DFT results

Compound & System & Theory & Remark & Result \\
\hline
a-SiO₂ with a free-OH surface coverage of 1.4 groups/nm² & etch step (*O)3Si(OH) + H2O(g) → (*O)2Si(OH)2 + *OH (H2O breaking the Si-O back bond), at the Si that starts bonded to O at 1.62, O at 1.63, O at 1.65 and O at 1.66 Å, whose 1.66 Å bond breaks, 1.45 nm² cell & HSE06-D3(BJ)//r2SCAN+rVV10 & one patch of a glass that a learned potential made; one site of one small amorphous model; the surface is metastable, as it has a lower form & theoretical E_gap (thin slab, incl. surface states, before reaction) 6.90 eV; vacuum-referenced highest occupied eigenvalue of the slab prior to the step -8.95 eV; energy of the lowest unoccupied state of the initial slab, referenced to vacuum -2.05 eV; theoretical thin-slab band gap including surface states with the products adsorbed 7.10 eV \\
β-Si₃N₄(0001) (NH₂: 6.0 nm⁻², NH: 6.0 nm⁻²) & etch step (*N)2(*NH)Si(CF3) + HF(g) → (*N)2SiF(CF3) + *NH2 (HF breaking the Si-N back bond (to *NH)), 1.50 nm² cell & HSE06-D3(BJ)//r2SCAN+rVV10 & the path runs on past a lower adduct & theoretical thin-slab band gap including surface states with the products adsorbed 4.50 eV \\
H-covered 4H-SiC(11-20) & neutral S atom on C's site, 1.07 nm² cell & HSE06-D3(BJ)//r2SCAN+rVV10 & its k-points omit Γ, so the gap may be too wide & theoretical Eg,slab with S in the second atomic layer, surface states included 1.57 eV; HOMO energy of the slab with S in the second atomic layer vs. vacuum -4.23 eV; lowest unoccupied level of the slab with sulfur in the second atomic layer, relative to vacuum -2.66 eV; theoretical gap of the thin slab with its surface states (with S in the third atomic layer) 1.39 eV; highest occupied level of the slab (with S in the third atomic layer, relative to vacuum) -3.22 eV; lowest unoccupied level of the slab (with S in the third atomic layer, relative to vacuum) -1.84 eV \\
hydroxylated α-Al2O3(0001), with 5.1 terminal OH and 5.1 bridging OH per nm² & reaction O-H* + AlCl3 → O-AlCl2* + HCl (first ligand exchange), 1.37 nm² cell & r2SCAN+rVV10 & - & theoretical energy gap of the unreacted thin slab including surface states 5.72 eV; theoretical electronic gap of the thin slab model with its surface states following the reaction and release of any volatile product 5.37 eV \\
Si0.5Ge0.5(100)-(2×1), with one Cl on each dimer atom & etch step (*Si)2SiCl2 → the surface without it + SiCl2(g) (SiCl2 leaving; once the site has reacted with 1 HCl), at the Si that starts bonded to Cl at 2.06, Cl at 2.07, Si at 2.36 and Si at 2.38 Å, whose 2.36 Å bond breaks, whose 2.38 Å bond breaks, 1.22 nm² cell & HSE06-D3(BJ)//r2SCAN+rVV10 & includes the strain of a crowded layer; its k-points omit Γ, so the gap may be too wide; one random arrangement of the alloy & theoretical E_gap (thin slab, incl. surface states, before reaction) 1.94 eV; vacuum-referenced highest occupied eigenvalue of the slab prior to the step -6.59 eV; energy of the lowest unoccupied state of the initial slab, referenced to vacuum -4.65 eV \\
Si(100)-(2×1), with one F on each dimer atom & etch step F2(g) → 2 F (together on the site's own Sn), with the surface's Si-Sn parted, and Si-F formed, and Sn-F parted (the first reaction of F2 near the Sn-Si dimer bond of (*Si)2(*SiF)SnF; Sn in place of the reacting Si atom), 1.18 nm² cell & HSE06-D3(BJ)//r2SCAN+rVV10 & its k-points omit Γ, so the gap may be too wide & theoretical E_gap (thin slab, incl. surface states, before reaction) 1.84 eV; vacuum-referenced highest occupied eigenvalue of the slab prior to the step -7.20 eV; energy of the lowest unoccupied state of the initial slab, referenced to vacuum -5.36 eV; theoretical thin-slab band gap including surface states with the products adsorbed 2.04 eV \\
4H-SiC(112̄0) with an adlayer of H & neutral O atom on C's site, 1.07 nm² cell & HSE06-D3(BJ)//r2SCAN+rVV10 & includes a rearrangement of the surface; its k-points omit Γ, so the gap may be too wide & theoretical gap of the thin slab with its surface states (with O in the fourth atomic layer) 2.39 eV; highest occupied level of the slab (with O in the fourth atomic layer, relative to vacuum) -4.33 eV; lowest unoccupied level of the slab (with O in the fourth atomic layer, relative to vacuum) -1.94 eV \\
otherwise H-covered 4H-SiC(11-20) & reaction Si2H6(g) → SiH3* + SiH3* (dissociative adsorption; SiH3 goes to the Si atom and SiH3 to the C atom) at two bonded surface atoms (bare Si and bare C), 1.07 nm² cell & HSE06-D3(BJ)//r2SCAN+rVV10 & its k-points omit Γ, so the gap may be too wide & theoretical energy gap of the unreacted thin slab including surface states 2.69 eV; position of the slab's highest filled level on the vacuum scale prior to the reaction step -5.43 eV; E_LUMO of the slab vs. vacuum (before the step) -2.74 eV; theoretical electronic gap of the thin slab model with its surface states following the reaction and release of any volatile product 4.51 eV; highest occupied level of the slab relative to the vacuum level after the reaction and removal of any gaseous product -6.23 eV; lowest unoccupied orbital energy of the slab on the vacuum scale after the step, once any gaseous product has left -1.72 eV \\
amorphous Si₂N₂O surface with 1.7 NH₂/nm², 3.4 OH/nm² and 3.4 NH/nm² & etch step (*O)SiF3 + H2O(g) → *OH + SiF3(OH)(g) (H2O breaking the last Si-O back bond; once the site has reacted with 2 HF; the site also has a dative bond to *NH2), at the Si that starts bonded to F at 1.64, F at 1.64, F at 1.67, N at 1.74 and O at 1.77 Å, whose 1.77 Å bond breaks, 1.18 nm² cell & HSE06-D3(BJ)//r2SCAN+rVV10 & one patch of a glass that a learned potential made; one site of one small amorphous model; the reference surface relaxed to a lower form; the surface is metastable, as it has a lower form & theoretical E_gap (thin slab, incl. surface states, before reaction) 5.27 eV; vacuum-referenced highest occupied eigenvalue of the slab prior to the step -6.52 eV; energy of the lowest unoccupied state of the initial slab, referenced to vacuum -1.25 eV \\